FeCo3Ni4 in Immm, No. 71, constrained to the FePt3Ni4 lattice by DFT (r2SCAN) -> mean distance to the nearest neighbour 2.568 Å, mean distance from the Co site to its 12 nearest neighbours 2.627 Å
MgGa2SSe3 in P1, No. 1, +2% strain along the [001] axis, no transverse cell relaxation by hybrid DFT (HSE06) -> mean distance to the nearest neighbour 2.379 Å, longest distance from Ga to its first shell of neighbours 2.430 Å
SnSc6Te10 in R-3m, +3% biaxial strain in the (0001) plane, other dimensions held by HSE06+D3 -> mean distance to the nearest neighbour 2.932 Å, shortest distance from Sn to its first shell of neighbours 3.140 Å, longest distance from Sn to its first shell of neighbours 3.140 Å
RuPt4NiSi4 in Amm2, +1% uniaxial strain along [100], other dimensions held by DFT (r2SCAN) -> mean distance to the nearest neighbour 2.444 Å, shortest distance from Ru to its first shell of neighbours 2.385 Å, longest distance from Ru to its first shell of neighbours 2.784 Å
Cs2ReF6 in P-3m1, No. 164, (0001) biaxial strain, ε_∥ = +1.5%, ε_⊥ = 0 by DFT (r2SCAN) -> mean distance to the nearest neighbour 2.238 Å, shortest distance from F to its first shell of neighbours 1.978 Å, longest distance from F to its first shell of neighbours 1.978 Å
HfAg in P4/nmm, No. 129, +1.5% [100]/[001] shear strain by DFT (r2SCAN) -> mean distance to the nearest neighbour 2.860 Å, shortest distance from Ag to its first shell of neighbours 2.836 Å, longest distance from Ag to its first shell of neighbours 3.465 Å
Pb2Zn5S5Se2 in R3m, No. 160, constrained to the Cd2Zn5S5Se2 lattice by DFT (r2SCAN) -> mean distance to the nearest neighbour 2.359 Å, mean distance from the Pb site to its 4 nearest neighbours 2.737 Å
Y3Au2Mg3 in P-62m, No. 189, constrained to the Y3Au2Ag3 lattice by DFT (r2SCAN) -> mean distance to the nearest neighbour 2.934 Å, mean distance from the Mg site to its 12 nearest neighbours 3.247 Å
Ba2Ag4Sn3P in P-4m2, No. 115, +1.5% [110]/[001] shear strain by DFT (r2SCAN) -> mean distance to the nearest neighbour 2.931 Å, shortest distance from Ag to its first shell of neighbours 2.739 Å, longest distance from Ag to its first shell of neighbours 2.805 Å
LaMn2SiN in Cmcm, +1.5% uniaxial strain along [100], other dimensions held by DFT (r2SCAN) -> mean distance to the nearest neighbour 2.204 Å, shortest distance from N to its first shell of neighbours 1.924 Å, longest distance from N to its first shell of neighbours 1.924 Å
MgSc2Sn2 in P4/mbm, No. 127, constrained to the MgSc2Ge2 lattice by DFT (r2SCAN) -> mean distance to the nearest neighbour 2.711 Å, mean distance from the Sn site to its 9 nearest neighbours 2.813 Å
SnMoTe4, 2D slab by DFT (r2SCAN) -> mean distance to the nearest neighbour 2.830 Å, height between the outermost atoms 4.593 Å, lattice constant a 3.657 Å, lattice constant b 6.283 Å, mean distance from the Sn site to its 8 nearest neighbours 3.036 Å
Cr3As2O8 in P-1, on the lattice of Cu3As2O8 by hybrid DFT (HSE06) -> mean distance to the nearest neighbour 1.745 Å, mean distance from the Cr site to its 4 nearest neighbours 1.998 Å
YC12 in Fm-3m, No. 225, constrained to the YB12 lattice by DFT (r2SCAN) -> mean distance to the nearest neighbour 1.581 Å, mean distance from the C site to its 5 nearest neighbours 1.822 Å
MoCrW in P-4m2, No. 115, constrained to the TaCrW lattice by DFT (r2SCAN) -> mean distance to the nearest neighbour 2.567 Å, mean distance from the Mo site to its 16 nearest neighbours 3.017 Å
Ca4La4Sb3As in Amm2, No. 38, constrained to the Ba4La4Sb3As lattice by DFT (PBEsol) -> mean distance to the nearest neighbour 3.356 Å, mean distance from the Ca site to its first shell of neighbours 3.780 Å